DFT results

* Zr4Ni3Rh in Pmm2: r²SCAN C44 70.0 GPa, C55 7.9 GPa, C66 67.3 GPa
* Ag(BF4)F in P4/n: r²SCAN C16 -1.2 GPa
* Y6As2P3S in C2/m: r²SCAN C46 -8.2 GPa
* Y2Rh3Sn5 in Cmc21: r²SCAN C44 38.3 GPa, C55 54.4 GPa, C66 47.4 GPa
* Ca2Pt5Ga4 in Fmmm: r²SCAN C11 237 GPa, C12 66.2 GPa, C13 95.1 GPa, C22 158 GPa, C23 83.8 GPa, C33 219 GPa
* Sr2TaMoO6 in P21/c: r2SCAN+U C44 77.6 GPa, C55 74.5 GPa, C66 106 GPa, C15 2.0 GPa, C25 4.3 GPa, C35 -7.0 GPa
* Sc3Ga5O12 in Ia-3d: r²SCAN C11 281 GPa, C12 132 GPa, C44 94.7 GPa
* Ba3Sr2Ca4 in C2/m: r²SCAN C11 24.4 GPa, C12 10.1 GPa, C13 3.8 GPa, C22 23.0 GPa, C23 2.9 GPa, C33 28.2 GPa
* C4H16Mn2N2O14P2 in P21/c: r2SCAN+U+rVV10 C11 58.6 GPa, C12 16.3 GPa, C13 30.7 GPa, C22 51.0 GPa, C23 29.5 GPa, C33 74.9 GPa
* TiCr2 in Fd-3m: r²SCAN C11 303 GPa, C12 167 GPa, C44 88.4 GPa
* Mn3CrSe6 in R3: r²SCAN C11 112 GPa, C12 53.7 GPa, C13 54.5 GPa, C33 105 GPa, C44 28.8 GPa, C14 -0.9 GPa
* La2Rh2Au3 in C2/m: r²SCAN C46 -0.9 GPa
* Bi2Se3 in C2/m: r2SCAN+rVV10 (remark: elastically unstable) C44 18.0 GPa, C55 16.0 GPa, C66 3.7 GPa, C15 -1.5 GPa, C25 11.8 GPa, C35 4.0 GPa
* T′-phase Eu2CuO4: r²SCAN C11 287 GPa, C12 156 GPa, C13 61.5 GPa, C33 237 GPa, C44 43.8 GPa, C66 132 GPa
* La6As2PSe3 in C2/m: r2SCAN+rVV10 C46 -10.9 GPa
* Fe4S5 in P4/n: r2SCAN+rVV10 C11 66.3 GPa, C12 21.6 GPa, C13 12.8 GPa, C33 26.9 GPa, C44 11.0 GPa, C66 28.3 GPa
* LiN3 in C2/m: r²SCAN C11 73.2 GPa, C12 21.1 GPa, C13 15.4 GPa, C22 58.6 GPa, C23 21.3 GPa, C33 151 GPa
* Ca2PdSnO6 in P21/c: r²SCAN C11 251 GPa, C12 139 GPa, C13 101 GPa, C22 282 GPa, C23 102 GPa, C33 293 GPa
* NpH3CPO5 in P-1: r2SCAN+rVV10 C44 17.5 GPa, C55 12.0 GPa, C66 9.9 GPa, C14 -3.1 GPa, C15 -1.0 GPa, C16 4.7 GPa
* Ru in R-3m: r²SCAN C11 617 GPa, C12 200 GPa, C13 177 GPa, C33 688 GPa, C44 173 GPa, C14 25.0 GPa
* CuF2·2H2O in C2/m: r2SCAN+rVV10 C11 49.7 GPa, C12 46.5 GPa, C13 43.5 GPa, C22 119 GPa, C23 61.8 GPa, C33 98.4 GPa
* MoOF3 in Cm: r2SCAN+U+rVV10 C44 27.5 GPa, C55 114 GPa, C66 27.0 GPa, C15 27.0 GPa, C25 -0.5 GPa, C35 28.7 GPa
* Sb4(P2Se6)3 in P21/c: r2SCAN+rVV10 C44 10.0 GPa, C55 14.6 GPa, C66 18.8 GPa, C15 3.1 GPa, C25 1.7 GPa, C35 2.6 GPa
* Sr3Sn4Bi in I4/mcm: r²SCAN C11 66.8 GPa, C12 26.7 GPa, C13 12.3 GPa, C33 64.8 GPa, C44 4.1 GPa, C66 28.5 GPa
* CaMnSe2 in R-3m: r²SCAN C11 105 GPa, C12 40.4 GPa, C13 37.8 GPa, C33 104 GPa, C44 36.3 GPa, C14 0.6 GPa
* Eu(BF4)2 in C2/m: r²SCAN C46 -15.3 GPa
* C15H12N4OS in P-1: r2SCAN+rVV10 C24 -1.1 GPa, C25 -0.3 GPa, C26 2.8 GPa, C34 -2.4 GPa, C35 3.1 GPa, C36 2.0 GPa
* Mn3Fe2V(PO4)6 in P1: r2SCAN+U C45 0.1 GPa, C46 9.8 GPa, C56 -0.5 GPa
* MgCO3 in Pnma: r²SCAN C11 155 GPa, C12 59.0 GPa, C13 80.9 GPa, C22 210 GPa, C23 92.3 GPa, C33 191 GPa
* RbBeP in Pnma: r2SCAN+rVV10 C11 39.8 GPa, C12 2.9 GPa, C13 26.2 GPa, C22 140 GPa, C23 7.2 GPa, C33 44.0 GPa
* SrAg2InF8 in P-1: r²SCAN C11 56.3 GPa, C12 43.4 GPa, C13 51.6 GPa, C22 121 GPa, C23 54.3 GPa, C33 133 GPa
* YB2C in Pbam: r²SCAN C11 422 GPa, C12 98.8 GPa, C13 62.6 GPa, C22 533 GPa, C23 64.8 GPa, C33 305 GPa